Within ωB97X-D3(BJ), the gas-phase proton-transfer reaction SiH2Cl2 + HI → SiH2ClI + HCl is found to have a Si–I internuclear separation for the new bond in the first-listed product of 2.41 Å, a first-product Mayer bond order for the newly created Si–I bond of 1.18, a Hirshfeld charge q(Si) in the first product of 0.30 e, a d(H–Cl) of the new bond in the second product of 1.28 Å and a MBO(H–Cl) for the new bond in the second product of 0.99.
Within ωB97X-D3(BJ), the gas-phase reaction HfI4 + Si(OH)3(Si(OH)3) → Hf(Si(OH)3)I3 + SiI(OH)3 (second reactant: a molecular model of an oxygen vacancy, which is an Si-Si bond; surface modeled: silica) is found to have a d(Si–I) of the new bond in the second product of 2.43 Å, a MBO(Si–I) for the new bond in the second product of 1.08 and a Hirshfeld partial charge q(Si) in the second product of 0.48 e.
Within ωB97X-D3(BJ), the post-reactive complex for SiH2I2 + Al(CH3)3 → SiH2ICH3 + Al(CH3)2I (ligand exchange, gas phase) (multiplicity: singlet) is found to have a r(Si–I) of the scissile bond of 3.90 Å, a Mayer bond order for the silicon–iodine bond that undergoes cleavage in the reaction of 0.03, a r(Al–C) of the scissile bond of 4.15 Å, a Mayer bond order for the aluminum–carbon bond that undergoes cleavage in the reaction of 0.00, a Si-C bond distance (bond that forms during the reaction) of 1.85 Å and a Mayer bond order of the new Si–C bond made by the reaction of 1.15.
Within ωB97X-D3(BJ), the reactant-side complex (HfI4 + Si(CH3)(OSiH3)3 → Hf(CH3)I3 + SiI(OSiH3)3, gas phase) (singlet; second reactant: a molecular model of a methyl; surface modeled: a low-k organosilicate) is found to have a Si-I bond distance (bond that forms during the reaction) of 3.74 Å and a Mayer bond order of the new Si–I bond made by the reaction of 0.00.
Within ωB97X-D3(BJ), the gas-phase protolysis Si(CH3)3(N(CH3)2) + HI → SiI(CH3)3 + HN(CH3)2 is found to have a Si–I internuclear separation for the new bond in the first-listed product of 2.45 Å, a first-product Mayer bond order for the newly created Si–I bond of 1.06, a Hirshfeld charge q(Si) in the first product of 0.35 e, a d(H–N) of the new bond in the second product of 1.01 Å and a MBO(H–N) for the new bond in the second product of 0.98.
the gas-phase insertion SiH2I2 + SiH2 → SiH2ISiH2I was studied in ωB97X-D3(BJ), where its internuclear separation of the reacting Si–I bond in the first reactant equals 2.41 Å, its Mayer bond order of the first reactant's reacting silicon–iodine bond equals 1.18 and its Hirshfeld stockholder charge of the first reactant's silicon atom equals 0.24 e.
Within ωB97X-D3(BJ), the activated complex through which MoO2I2 and SiH(CH3)3 exchange ligands in the gas phase to form MoH(O)2I and SiI(CH3)3 (on the singlet potential energy surface) is found to have a length of the forming Si–I bond of 2.84 Å and a MBO of the forming Si–I bond of 0.49.
Within ωB97X-D3(BJ), gaseous SiI(OMe)3⁺ (doublet, cation of: iodotrimethoxysilane) is found to have an interatomic distance d(Si-I) of 2.608 Å, a minimum Si–O distance between central atom and ligand of 1.579 Å, a longest center-to-ligand Si–O distance of 1.595 Å, a minimum bond angle θ(I–Si–O) of 90 deg, a largest iodine–silicon–oxygen bond angle of 107 deg and a smallest angle between two Si–O bonds at the same Si atom of 116 deg.
Within ωB97X-D3(BJ), the reactant complex of the gas-phase reaction HfI4 + cyclo[OSiH2OSiH2] → Hf(OSiH2OSiH2I)I3 (singlet; second reactant: a molecular model of a siloxane ring of two Si; surface modeled: silica) is found to have a Si-I bond distance (bond that forms during the reaction) of 3.36 Å and a Mayer bond order of the new Si–I bond made by the reaction of 0.14.
the transition state of the gas-phase reaction HfI4 + cyclo[OSiH2OSiH2OSiH2OSiH2] → Hf(OSiH2OSiH2OSiH2OSiH2I)I3 (singlet path; second reactant: a molecular model of a siloxane ring of four Si; surface modeled: silica) was studied in ωB97X-D3(BJ) (remark: another of the model's groups binds in the highest saddle, which may lie too low), where its length of the forming Si–I bond equals 2.62 Å and its MBO of the forming Si–I bond equals 0.81.
Within ωB97X-D3(BJ), the activated complex through which TaI5 and SiH2Cl2 exchange ligands in the gas phase to form TaHI4 and SiHCl2I (on the singlet potential energy surface) is found to have a length of the forming Si–I bond of 2.62 Å and a MBO of the forming Si–I bond of 0.73.
Within ωB97X-D3(BJ), the transition state for formation of Si2H6 and HI from SiH3I and SiH4 by homogeneous vapor-phase silylation (on the singlet potential energy surface) is found to have a d(Si–I) of the breaking bond of 3.07 Å, a Mayer bond order (MBO) of the Si–I bond being broken of 0.35, a d(H–Si) of the breaking bond of 1.73 Å, a Mayer bond order (MBO) of the H–Si bond being broken of 0.34, a forming Si–Si bond length of 2.55 Å and a forming Si···Si Mayer bond order of 0.53.